- BaYAl in Cmcm: r²SCAN+rVV10 field gradient Vzz (Al) -1.20 ×10²¹ V/m², field gradient's asymmetry (Al) 0.27, quadrupole coupling size (Al) 4.26 MHz, highest NQR line (Al) 1.26 MHz
- YAuIn in P6$_{3}$/mmc: r2SCAN field gradient Vzz (Au) -6.72 ×10²¹ V/m², field gradient's asymmetry (Au) 0.00, quadrupole coupling size (Au) 88.9 MHz, highest NQR line (Au) 44.4 MHz
- Sc2Au2Sn in P4/mbm: r2SCAN field gradient Vzz (Au) -13.1 ×10²¹ V/m², field gradient's asymmetry (Au) 0.02
- mercuric tungstate in C2/c: r2SCAN field gradient Vzz (Hg) -48.9 ×10²¹ V/m², field gradient's asymmetry (Hg) 0.46, quadrupole coupling size (Hg) 458 MHz, highest NQR line (Hg) 237 MHz